Relaxed structures from a DFT study of Zr(CH3CH(CH2)CH3)I3 adsorbed on Al-terminated D023-ZrAl3(110)

They can include metastable forms and reference structures, such as a clean host or a free molecule. Learned potentials proposed many of the starting structures, and made any amorphous part.

A slab (Al66C4H9I3Zr19), relaxed in rev-vdW-DF2 with the first 48 atoms held:
101
Lattice="12.1265 0 0 -0.2084 12.1247 0 0 0 27.5" pbc="T T F"
Al 6.063 0 6
Al 0.993 1.01 6
Al 8.05 2.021 6
Al 2.979 3.031 6
Al 10.036 4.042 6
Al 4.966 5.052 6
Al -0.104 6.062 6
Al 6.952 7.073 6
Al 1.882 8.083 6
Al 8.938 9.094 6
Al 3.869 10.104 6
Al 10.925 11.114 6
Al 3.529 0.505 7.417
Zr 10.662 1.439 7.417
Zr 5.437 2.602 7.417
Al 0.444 3.537 7.417
Al 7.502 4.546 7.417
Zr 2.508 5.481 7.417
Zr 9.41 6.644 7.417
Al 4.416 7.579 7.417
Al 11.474 8.588 7.417
Zr 6.481 9.523 7.417
Zr 1.256 10.685 7.417
Al 8.389 11.62 7.417
Al 6.063 0 8.834
Al 0.993 1.01 8.834
Al 8.05 2.021 8.834
Al 2.979 3.031 8.834
Al 10.036 4.042 8.834
Al 4.966 5.052 8.834
Al -0.104 6.062 8.834
Al 6.952 7.073 8.834
Al 1.882 8.083 8.834
Al 8.938 9.094 8.834
Al 3.869 10.104 8.834
Al 10.925 11.114 8.834
Zr 3.451 0.581 10.25
Al 10.584 1.516 10.25
Al 5.515 2.525 10.25
Zr 0.522 3.46 10.25
Zr 7.423 4.623 10.25
Al 2.43 5.558 10.25
Al 9.488 6.567 10.25
Zr 4.495 7.502 10.25
Zr 11.396 8.665 10.25
Al 6.403 9.599 10.25
Al 1.334 10.608 10.25
Zr 8.467 11.543 10.25
Al 6.068 0.006 11.602
Al 8.047 2.018 11.586
Al 10.031 4.048 11.558
Al -0.103 6.065 11.583
Al 1.878 8.079 11.582
Al 3.862 10.109 11.561
Al 0.986 1.007 11.673
Al 2.976 3.021 11.69
Al 4.988 5.07 11.734
Al 6.957 7.08 11.68
Al 8.954 9.116 11.722
Al 10.903 11.099 11.722
Zr 10.635 1.461 13.034
Zr 2.501 5.492 13.032
Zr 9.43 6.64 13.038
Zr 6.458 9.544 13.032
Zr 1.258 10.665 13.038
Zr 5.447 2.592 13.127
Al 3.446 0.556 13.355
Al 0.508 3.473 13.373
Al 7.433 4.632 13.394
Al 4.501 7.481 13.417
Al 11.402 8.66 13.427
Al 8.417 11.591 13.412
Al 10.062 4.07 14.201
Al -0.085 6.065 14.235
Al 1.889 8.067 14.233
Al 3.845 10.068 14.199
Al 8.094 2.062 14.301
Al 5.833 12.08 14.347
Al 0.95 0.983 14.451
Al 2.947 3.077 14.507
Al 6.992 7.118 14.457
Al 8.934 9.132 14.547
Al 10.892 11.116 14.548
Al 4.92 5.052 14.744
Zr 5.544 2.55 16.144
H 4.743 7.715 16.366
C 5.002 5.008 16.884
H 6.787 6.267 16.931
I 8.193 3.056 17.093
H 3.928 5.212 17.056
I 5.686 11.947 17.144
I 2.781 2.252 17.167
C 5.06 7.489 17.397
C 5.83 6.169 17.494
H 5.167 4.142 17.586
H 5.673 8.333 17.749
H 4.152 7.441 18.021
C 6.191 5.9 18.96
H 6.774 4.974 19.072
H 6.787 6.728 19.374
H 5.275 5.806 19.565

A slab (Al66C4H9I3Zr19), relaxed in rev-vdW-DF2 with the first 48 atoms held:
101
Lattice="12.1265 0 0 -0.2084 12.1247 0 0 0 27.5" pbc="T T F"
Al 6.063 0 6
Al 0.993 1.01 6
Al 8.05 2.021 6
Al 2.979 3.031 6
Al 10.036 4.042 6
Al 4.966 5.052 6
Al -0.104 6.062 6
Al 6.952 7.073 6
Al 1.882 8.083 6
Al 8.938 9.094 6
Al 3.869 10.104 6
Al 10.925 11.114 6
Al 3.529 0.505 7.417
Zr 10.662 1.439 7.417
Zr 5.437 2.602 7.417
Al 0.444 3.537 7.417
Al 7.502 4.546 7.417
Zr 2.508 5.481 7.417
Zr 9.41 6.644 7.417
Al 4.416 7.579 7.417
Al 11.474 8.588 7.417
Zr 6.481 9.523 7.417
Zr 1.256 10.685 7.417
Al 8.389 11.62 7.417
Al 6.063 0 8.834
Al 0.993 1.01 8.834
Al 8.05 2.021 8.834
Al 2.979 3.031 8.834
Al 10.036 4.042 8.834
Al 4.966 5.052 8.834
Al -0.104 6.062 8.834
Al 6.952 7.073 8.834
Al 1.882 8.083 8.834
Al 8.938 9.094 8.834
Al 3.869 10.104 8.834
Al 10.925 11.114 8.834
Zr 3.451 0.581 10.25
Al 10.584 1.516 10.25
Al 5.515 2.525 10.25
Zr 0.522 3.46 10.25
Zr 7.423 4.623 10.25
Al 2.43 5.558 10.25
Al 9.488 6.567 10.25
Zr 4.495 7.502 10.25
Zr 11.396 8.665 10.25
Al 6.403 9.599 10.25
Al 1.334 10.608 10.25
Zr 8.467 11.543 10.25
Al 8.055 2.023 11.644
Al 10.033 4.042 11.582
Al -0.097 6.058 11.559
Al 1.886 8.085 11.58
Al 3.868 10.101 11.58
Al 5.859 12.12 11.555
Al 1.002 1.029 11.708
Al 2.987 3.034 11.681
Al 4.988 5.062 11.718
Al 6.937 7.05 11.719
Al 8.936 9.09 11.671
Al 10.91 11.109 11.695
Zr 5.463 2.574 13.045
Zr 2.506 5.5 13.04
Zr 9.431 6.626 13.031
Zr 6.466 9.525 13.037
Zr 1.269 10.674 13.028
Zr 10.647 1.466 13.118
Al 8.44 11.56 13.344
Al 3.447 0.575 13.397
Al 0.531 3.481 13.377
Al 7.478 4.562 13.414
Al 4.488 7.512 13.42
Al 11.402 8.662 13.381
Al -0.079 6.101 14.198
Al 1.883 8.1 14.234
Al 3.853 10.101 14.233
Al 5.811 12.088 14.181
Al 10.066 4.105 14.304
Al 8.908 9.062 14.449
Al 8.004 1.992 14.481
Al 3.018 3.057 14.463
Al 4.997 5.057 14.529
Al 6.956 7.041 14.54
Al 10.981 11.108 14.525
Al 0.996 0.959 14.58
Zr 10.372 1.599 16.125
H 5.91 2.238 16.288
H 7.78 0.495 16.649
C 7.945 1.589 16.643
H 7.236 4.323 16.712
C 6.631 2.261 17.128
I 10.474 4.297 17.122
I 10.088 10.945 17.165
I 1.034 1.473 17.268
H 8.652 1.775 17.505
C 6.812 3.72 17.531
H 5.841 4.161 17.807
H 5.808 0.408 17.952
C 6.011 1.444 18.268
H 7.484 3.816 18.399
H 5.059 1.892 18.591
H 6.684 1.407 19.141

A slab (Al66C4H9I3Zr19), relaxed in rev-vdW-DF2 with the first 48 atoms held:
101
Lattice="12.1265 0 0 -0.2084 12.1247 0 0 0 27.5" pbc="T T F"
Al 6.063 0 6
Al 0.993 1.01 6
Al 8.05 2.021 6
Al 2.979 3.031 6
Al 10.036 4.042 6
Al 4.966 5.052 6
Al -0.104 6.062 6
Al 6.952 7.073 6
Al 1.882 8.083 6
Al 8.938 9.094 6
Al 3.869 10.104 6
Al 10.925 11.114 6
Al 3.529 0.505 7.417
Zr 10.662 1.439 7.417
Zr 5.437 2.602 7.417
Al 0.444 3.537 7.417
Al 7.502 4.546 7.417
Zr 2.508 5.481 7.417
Zr 9.41 6.644 7.417
Al 4.416 7.579 7.417
Al 11.474 8.588 7.417
Zr 6.481 9.523 7.417
Zr 1.256 10.685 7.417
Al 8.389 11.62 7.417
Al 6.063 0 8.834
Al 0.993 1.01 8.834
Al 8.05 2.021 8.834
Al 2.979 3.031 8.834
Al 10.036 4.042 8.834
Al 4.966 5.052 8.834
Al -0.104 6.062 8.834
Al 6.952 7.073 8.834
Al 1.882 8.083 8.834
Al 8.938 9.094 8.834
Al 3.869 10.104 8.834
Al 10.925 11.114 8.834
Zr 3.451 0.581 10.25
Al 10.584 1.516 10.25
Al 5.515 2.525 10.25
Zr 0.522 3.46 10.25
Zr 7.423 4.623 10.25
Al 2.43 5.558 10.25
Al 9.488 6.567 10.25
Zr 4.495 7.502 10.25
Zr 11.396 8.665 10.25
Al 6.403 9.599 10.25
Al 1.334 10.608 10.25
Zr 8.467 11.543 10.25
Al 8.049 2.012 11.555
Al 10.03 4.033 11.6
Al -0.101 6.074 11.613
Al 1.887 8.087 11.559
Al 3.863 10.109 11.591
Al 5.849 12.123 11.588
Al 1.003 1.021 11.714
Al 2.979 3.034 11.691
Al 4.972 5.07 11.702
Al 6.94 7.06 11.717
Al 8.948 9.106 11.717
Al 10.912 11.117 11.698
Zr 5.421 2.611 13.044
Zr 2.498 5.494 13.043
Zr 9.415 6.631 13.029
Zr 6.459 9.536 13.045
Zr 10.661 1.444 13.054
Zr 1.239 10.71 13.064
Al 0.487 3.494 13.208
Al 3.427 0.596 13.44
Al 7.446 4.602 13.407
Al 4.479 7.515 13.423
Al 11.412 8.638 13.401
Al 8.439 11.56 13.407
Al 6.043 0.007 14.242
Al 8.022 2.007 14.194
Al 1.894 8.109 14.198
Al 3.856 10.12 14.244
Al 10.016 4.067 14.306
Al 11.999 6.084 14.348
Al 4.99 5.069 14.523
Al 6.955 7.066 14.529
Al 8.937 9.085 14.521
Al 10.875 11.081 14.49
Al 3.03 3.061 14.597
Al 0.965 0.972 14.775
Zr 0.528 3.502 16.053
H 0.936 10.416 16.49
H 11.003 11.91 16.83
C 0.891 1.014 16.91
I 9.929 3.156 17.037
H 1.952 0.765 17.097
I 0.225 6.282 17.105
I 3.118 3.667 17.413
C 0.532 10.673 17.481
C 11.912 12.01 17.473
H 0.744 1.882 17.6
H -0.13 9.852 17.8
H 1.38 10.721 18.185
C 11.626 0.196 18.892
H 11.062 1.138 18.933
H 10.763 11.515 19.26
H 0.356 0.278 19.58

A slab (Al66C4H9I3Zr19), relaxed in rev-vdW-DF2 with the first 48 atoms held:
101
Lattice="12.1265 0 0 -0.2084 12.1247 0 0 0 27.5" pbc="T T F"
Al 6.063 0 6
Al 0.993 1.01 6
Al 8.05 2.021 6
Al 2.979 3.031 6
Al 10.036 4.042 6
Al 4.966 5.052 6
Al -0.104 6.062 6
Al 6.952 7.073 6
Al 1.882 8.083 6
Al 8.938 9.094 6
Al 3.869 10.104 6
Al 10.925 11.114 6
Al 3.529 0.505 7.417
Zr 10.662 1.439 7.417
Zr 5.437 2.602 7.417
Al 0.444 3.537 7.417
Al 7.502 4.546 7.417
Zr 2.508 5.481 7.417
Zr 9.41 6.644 7.417
Al 4.416 7.579 7.417
Al 11.474 8.588 7.417
Zr 6.481 9.523 7.417
Zr 1.256 10.685 7.417
Al 8.389 11.62 7.417
Al 6.063 0 8.834
Al 0.993 1.01 8.834
Al 8.05 2.021 8.834
Al 2.979 3.031 8.834
Al 10.036 4.042 8.834
Al 4.966 5.052 8.834
Al -0.104 6.062 8.834
Al 6.952 7.073 8.834
Al 1.882 8.083 8.834
Al 8.938 9.094 8.834
Al 3.869 10.104 8.834
Al 10.925 11.114 8.834
Zr 3.451 0.581 10.25
Al 10.584 1.516 10.25
Al 5.515 2.525 10.25
Zr 0.522 3.46 10.25
Zr 7.423 4.623 10.25
Al 2.43 5.558 10.25
Al 9.488 6.567 10.25
Zr 4.495 7.502 10.25
Zr 11.396 8.665 10.25
Al 6.403 9.599 10.25
Al 1.334 10.608 10.25
Zr 8.467 11.543 10.25
Al 8.052 2.023 11.589
Al 10.031 4.037 11.598
Al -0.097 6.058 11.557
Al 1.887 8.088 11.579
Al 3.866 10.101 11.584
Al 5.861 12.118 11.557
Al 0.996 1.019 11.693
Al 2.986 3.035 11.674
Al 4.988 5.067 11.721
Al 6.936 7.051 11.72
Al 8.933 9.087 11.68
Al 10.9 11.098 11.735
Zr 5.463 2.58 13.032
Zr 2.506 5.501 13.04
Zr 9.433 6.623 13.029
Zr 6.462 9.525 13.042
Zr 1.261 10.674 13.037
Zr 10.651 1.455 13.126
Al 3.464 0.567 13.375
Al 0.527 3.486 13.363
Al 7.473 4.574 13.412
Al 4.49 7.505 13.427
Al 11.389 8.686 13.41
Al 8.455 11.538 13.38
Al -0.081 6.1 14.193
Al 1.877 8.1 14.228
Al 3.848 10.101 14.236
Al 5.827 12.098 14.2
Al 8.004 1.985 14.313
Al 10.06 4.091 14.339
Al 3.025 3.056 14.449
Al 1.028 0.96 14.514
Al 4.999 5.048 14.547
Al 6.957 7.033 14.546
Al 8.905 9.044 14.455
Al 10.953 11.124 14.743
Zr 10.573 1.516 16.141
H 11.493 8.55 16.258
C 10.616 11.162 16.866
H 9.637 10.661 16.979
I 7.871 1.187 17.099
I 10.324 4.264 17.126
H 0.573 10.577 17.141
I 1.179 1.682 17.204
C 11.485 8.811 17.328
C 11.712 10.305 17.561
H 10.491 12.041 17.565
H 10.511 8.495 17.741
H 0.143 8.217 17.822
C 11.738 10.584 19.07
H -0.181 11.643 19.283
H 10.768 10.325 19.525
H 0.389 9.981 19.564

A slab (Al66C4H9I3Zr19), relaxed in rev-vdW-DF2 with the first 48 atoms held:
101
Lattice="12.1265 0 0 -0.2084 12.1247 0 0 0 27.5" pbc="T T F"
Al 6.063 0 6
Al 0.993 1.01 6
Al 8.05 2.021 6
Al 2.979 3.031 6
Al 10.036 4.042 6
Al 4.966 5.052 6
Al -0.104 6.062 6
Al 6.952 7.073 6
Al 1.882 8.083 6
Al 8.938 9.094 6
Al 3.869 10.104 6
Al 10.925 11.114 6
Al 3.529 0.505 7.417
Zr 10.662 1.439 7.417
Zr 5.437 2.602 7.417
Al 0.444 3.537 7.417
Al 7.502 4.546 7.417
Zr 2.508 5.481 7.417
Zr 9.41 6.644 7.417
Al 4.416 7.579 7.417
Al 11.474 8.588 7.417
Zr 6.481 9.523 7.417
Zr 1.256 10.685 7.417
Al 8.389 11.62 7.417
Al 6.063 0 8.834
Al 0.993 1.01 8.834
Al 8.05 2.021 8.834
Al 2.979 3.031 8.834
Al 10.036 4.042 8.834
Al 4.966 5.052 8.834
Al -0.104 6.062 8.834
Al 6.952 7.073 8.834
Al 1.882 8.083 8.834
Al 8.938 9.094 8.834
Al 3.869 10.104 8.834
Al 10.925 11.114 8.834
Zr 3.451 0.581 10.25
Al 10.584 1.516 10.25
Al 5.515 2.525 10.25
Zr 0.522 3.46 10.25
Zr 7.423 4.623 10.25
Al 2.43 5.558 10.25
Al 9.488 6.567 10.25
Zr 4.495 7.502 10.25
Zr 11.396 8.665 10.25
Al 6.403 9.599 10.25
Al 1.334 10.608 10.25
Zr 8.467 11.543 10.25
Al 6.055 0 11.556
Al 8.043 2.016 11.605
Al 10.052 4.046 11.615
Al -0.1 6.068 11.564
Al 1.887 8.078 11.59
Al 3.867 10.1 11.588
Al 1.005 1.021 11.716
Al 2.977 3.016 11.704
Al 4.976 5.061 11.709
Al 6.954 7.071 11.695
Al 8.956 9.1 11.702
Al 10.913 11.101 11.717
Zr 10.649 1.445 13.027
Zr 9.425 6.636 13.044
Zr 6.489 9.511 13.046
Zr 1.269 10.665 13.046
Zr 5.44 2.602 13.05
Zr 2.539 5.463 13.069
Al 7.469 4.581 13.208
Al 3.462 0.559 13.405
Al 0.488 3.479 13.383
Al 4.506 7.491 13.429
Al 11.409 8.651 13.427
Al 8.445 11.569 13.402
Al -0.074 6.076 14.209
Al 1.898 8.074 14.243
Al 3.875 10.089 14.242
Al 5.839 12.104 14.197
Al 8.074 1.996 14.323
Al 10.053 4.019 14.356
Al 0.982 1.015 14.524
Al 2.93 2.988 14.496
Al 8.954 9.124 14.522
Al 10.918 11.122 14.529
Al 6.981 7.131 14.597
Al 4.983 5.042 14.728
Zr 7.459 4.653 16.055
H 2.973 5.262 16.5
H 4.359 7.386 16.603
H 4.827 3.567 16.922
C 5.028 4.648 16.855
I 7.313 1.873 17.064
I 10.3 4.379 17.086
C 3.735 5.399 17.295
I 7.649 7.202 17.43
C 3.922 6.901 17.491
H 5.766 4.866 17.668
H 2.95 7.378 17.692
H 4.586 7.112 18.343
H 2.957 3.676 18.398
C 3.17 4.743 18.562
H 2.232 5.235 18.867
H 3.886 4.824 19.396
